{"compound": "indium–antimony neutral-atom pair in isolation", "system": "lowest-energy state found, zero impact parameter, as a function of c.m. collision energy", "method": "scalar-relativistic MP2", "remark": "not checked against measurements; less sure, as one determinant describes the pair poorly", "closest-approach distance at 300 eV [angstrom]": 0.992}
{"compound": "surface reaction SiHI_ads → SiH_ads + I_ads on single-crystal Mo(321)", "method": "harmonic transition-state theory on RPBE//rev-vdW-DF2", "remark": "the saddle is mainly another motion than the bond's breaking", "decadic logarithm of the forward rate coefficient in s⁻¹ at 200 °C": 9.3, "decadic logarithm of the forward rate coefficient in s⁻¹ at 300 °C": 9.8, "decadic logarithm of the forward rate coefficient in s⁻¹ at 400 °C": 10.2, "log10 of the reverse rate coefficient in s⁻¹ per surface site at 300 °C, for unit coverages of the reacting species": -4.8}
{"compound": "zinc-blende gallium arsenide", "space_group": "F-43m", "system": "gallium-site beryllium, defects of charge -1 at 1 × 10²⁰ cm⁻³, no scattering by free electrons or holes", "method": "PBEsol (partly with r2SCAN force constants) + T-matrix and Boltzmann transport", "remark": "the same calculation in r2SCAN missed its lab check on dopants that give free carriers; the defect's scattering is probably a little low", "mean phonon relaxation rate due to defect scattering at 0.5 THz [ns⁻¹]": 0.013, "mean phonon relaxation rate due to defect scattering at 1 THz [ns⁻¹]": 0.25, "mean phonon relaxation rate due to defect scattering at 1.5 THz [ns⁻¹]": 2.0, "mean phonon relaxation rate due to defect scattering at 2 THz [ns⁻¹]": 12, "mean phonon relaxation rate due to defect scattering at 3 THz [ns⁻¹]": 54, "mean phonon relaxation rate due to defect scattering at 4 THz [ns⁻¹]": 21}
{"compound": "Al7BN8", "space_group": "Cm", "system": "Mg on B's site, an ordered alloy", "method": "DD-RSH-CAM", "remark": "a further charge may be stable; this method missed its lab check", "maximum stable charge state [e]": 0.00, "lower end of the stable charge-state range [e]": -1}
{"compound": "gaseous FeH2(CO)", "system": "name: carbonyldihydridoiron", "method": "binary-encounter-Bethe (BEB) theory on Hartree-Fock orbitals with an ωB97M-V threshold", "remark": "not checked against measurements; Hartree-Fock's electronic state may differ from DFT's; a ground state's spin is unsure", "maximum total electron ionization cross section σ_max [Å²]": 6.68, "peak position of the electron-impact ionization cross section [eV]": 80}
{"compound": "silicon (100) surface in the 2×1 reconstruction with one chlorine atom bonded to each dimer atom", "system": "C atom (in C7H6O; bonded to 3 C) of reacted benzaldehyde (inserted into a surface Si-Si bond), coverage 0.85 × 10¹⁴ cm⁻²", "method": "r2SCAN ΔSCF on r2SCAN+rVV10 geometries", "remark": "its lab check passed, but had no case like this; other products may be lower", "EB(C 1s) (adsorbate-free surface E_vac = 0, calibrated to one experimental line) [eV]": 289.65}
{"compound": "a shorted capacitor of polar (Pca21) Hf0.5Zr0.5O2 (001) between W(110) electrodes", "system": "8 cation planes thick, ordered alloy, bcc W strained to fit the film, abrupt single-domain model, polarization counted from cubic fluorite, with 1/2 O removed and 1/2 N added for each outermost cation at its top interface, polarized away from the top interface, planes counted from the interface that the polarization points away from", "method": "r2SCAN+rVV10", "remark": "not checked against measurements", "cation ⟨q_Bader⟩ in cation layer 7 [e]": 2.66, "cation ⟨q_Bader⟩ in cation layer 8 [e]": 2.29}
{"compound": "amorphous Si3N4 with 4.3 × 10¹⁴ F/cm² and 4.3 × 10¹⁴ NH/cm²", "system": "reaction MoCl5 → MoCl4* + Cl* (opening one of the surface's Si-N bonds), cell footprint 1.16 nm²", "method": "r2SCAN+rVV10", "remark": "not checked against measurements; its edge-sharing tetrahedra may be unusually reactive; one patch of a glass that a learned potential made; the slab has a lower form", "reaction energy with the products still adsorbed, referenced to the separated reactants [eV]": -0.86}
{"compound": "SiHN(C(CH3)(NCH3))(CH3)* → SiN(C(CH3)(NCH3))(CH3)* + H* on the Ir(111) surface", "method": "optB88-vdW//rev-vdW-DF2", "remark": "the same calculation in rev-vdW-DF2 missed its lab check", "reaction barrier measured from the adsorbed reactant [eV]": 0.87}
{"compound": "gaseous AlMe(OH)2", "system": "name: dihydroxo(methyl)aluminium", "method": "B2GP-PLYP-D3(BJ)//ωB97X-D3(BJ)", "remark": "not checked against measurements", "vertical ionization energy [eV]": 10.91, "ionization energy (adiabatic) [eV]": 9.65}
{"compound": "dissociation of adsorbed Al(N(CH3)2)(C2H5) into adsorbed Al(N(CH3)2) and C2H5 on Al-terminated Al3Ti(110)", "method": "harmonic transition-state theory on optB88-vdW//rev-vdW-DF2", "remark": "the same calculation in rev-vdW-DF2 missed its lab check on barriers", "decadic logarithm of the forward rate coefficient in s⁻¹ at 200 °C": 3.7, "decadic logarithm of the forward rate coefficient in s⁻¹ at 300 °C": 5.5, "decadic logarithm of the forward rate coefficient in s⁻¹ at 400 °C": 6.8}
{"compound": "scission of surface-bound CHOH into surface-bound CH and OH on the Al/Ni termination of NiAl(110)", "method": "optB88-vdW//rev-vdW-DF2", "remark": "not checked against measurements", "surface reaction energy ΔE, each adsorbate in its own cell [eV]": -1.23}
{"compound": "shorted ferroelectric capacitor with P4mm PbTiO3(001) meeting the terminal Ir plane of IrAl(001) at both interfaces", "system": "monodomain ferroelectric of 17 cation planes with TiO2 terminations, CsCl-type IrAl epitaxially strained to it, atomically sharp interfaces", "method": "r2SCAN+rVV10", "remark": "not checked against measurements; the electrode is strained by up to 8.3%; carriers spilled into the film in r2SCAN+rVV10, so barriers and fields reflect a pinned band edge, not the interface", "Ez in the film (+z along the out-of-plane polarization) [MV/cm]": -2.9}
{"compound": "the gas-phase dissociative ionization e⁻ + MgH(NH2) → MgH + NH2⁺ + 2 e⁻", "method": "PBE0-D3(BJ)//ωB97X-D3(BJ)", "remark": "not checked against measurements", "thermodynamic threshold energy at 0 K [eV]": 14.50}
{"compound": "NbC", "space_group": "Fm-3m", "system": "Cu migration by the interstitial mechanism", "method": "r2SCAN meta-GGA", "Q_Bader(Cu), lowest-energy state [e]": 0.21, "local magnetic moment on Cu in the most stable configuration [μB]": 0.0, "relaxation volume in the lowest-energy state [Å^3]": 15.4, "minimum Cu-C distance in the ground state [angstrom]": 1.97, "minimum Cu-Nb distance in the ground state [angstrom]": 2.29}
{"compound": "the reaction SiF2I2* → SiF2I* + I* on Si-terminated tetragonal MoSi2(112)", "method": "harmonic transition-state theory on rev-vdW-DF2", "remark": "this method missed its lab check on barriers", "decadic logarithm of the forward rate coefficient in s⁻¹ at 200 °C": 10.2, "decadic logarithm of the forward rate coefficient in s⁻¹ at 300 °C": 10.6, "decadic logarithm of the forward rate coefficient in s⁻¹ at 400 °C": 10.9, "log10 of the reverse rate coefficient in s⁻¹ per surface site at 300 °C, for unit coverages of the reacting species": -2.3, "log10 of the reaction probability per gas-surface collision at 300 °C": -2.0}
{"compound": "clean Ru(0001)", "system": "reaction hexyne → C6H9* + H* (by C-H scission; hexyne = 3-hexyne), cell footprint 1.01 nm²", "method": "optB88-vdW//r2SCAN+rVV10", "remark": "not checked against measurements", "ΔE_rxn (separated reactants → adsorbed products, surface annealed) [eV]": -3.21}
{"compound": "bixbyite indium(III) oxide", "space_group": "Ia-3", "system": "defect pair of interstitial oxygen and indium-site silicon, charge +2, spin 1/2, on the In site with 6 O at a mean 2.19 Å, about C1 symmetry, nucleus: O with 1 O at 1.32 Å and 3 In at 2.21 to 2.49 Å, 1.32 Å from the atom with the most spin", "method": "r2SCAN on HSE06 geometries", "remark": "in a test radical the isotropic part was over 25% off the all-electron value", "isotropic hyperfine parameter a for ¹⁷O [MHz]": -44.4, "¹⁷O dipolar hyperfine coupling T (A∥ = a_iso + 2T) [MHz]": -56.9}
{"compound": "gas-phase reaction SbH2(NHtBu) → SbH2 + NHtBu", "method": "CCSD(T)//PBE0-D3(BJ)", "remark": "not checked against measurements", "BDE_298 [kJ/mol]": 233.0}
{"compound": "tetragonal Cu2As", "space_group": "P4/nmm", "method": "LAK", "remark": "not checked against measurements", "ballistic conductance per unit area across the (001) plane [×10¹⁵ S/m²]": 0.590, "ballistic conductance per unit area across the (100) plane [×10¹⁵ S/m²]": 0.769, "ballistic conductance per unit area across the (110) plane [×10¹⁵ S/m²]": 0.764, "ballistic conductance per unit area across the (101) plane [×10¹⁵ S/m²]": 0.713, "ballistic conductance per unit area across the (111) plane [×10¹⁵ S/m²]": 0.737, "direction-averaged specific Sharvin conductance [×10¹⁵ S/m²]": 0.712}
{"compound": "gaseous VO(NH2)2", "system": "name: diamidooxovanadium", "method": "binary-encounter-Bethe (BEB) theory on Hartree-Fock orbitals with an ωB97M-V threshold", "remark": "not checked against measurements; its ionization threshold is unsure; Hartree-Fock's electronic state may differ from DFT's", "total electron ionization cross section at 10 eV [Å²]": 0.159, "total electron ionization cross section at 12 eV [Å²]": 0.427, "total electron ionization cross section at 15 eV [Å²]": 1.27, "total electron ionization cross section at 20 eV [Å²]": 3.19, "total electron ionization cross section at 30 eV [Å²]": 6.07, "total electron ionization cross section at 50 eV [Å²]": 8.70}
{"compound": "atomic F adsorbed on Pt(111), with a quarter layer of O in fcc hollows (2×2)", "system": "coverage of 0.94 × 10¹⁴ cm⁻²", "method": "r2SCAN+rVV10", "remark": "the program warned about an electronic state", "shortest F_ads–Pt_surf bond distance [angstrom]": 1.96}
{"compound": "the gas-phase dissociation CClBrI → CClBr + I", "method": "r2SCAN-D4//ωB97X-D3(BJ)", "remark": "not checked against measurements", "dissociation energy at 0 K [eV]": 1.83}
{"compound": "oxygen vacancy near the a-Al2O3/β-Ga2O3(-201) interface", "system": "1.9 Å from interface 2 in a-Al2O3, coordinated by 3 Al", "method": "HSE06 hybrid DFT", "remark": "one site in one model; shallow levels aren't counted; a lower structure may be missing", "stable charge across the gap of β-Ga2O3 [e]": 2}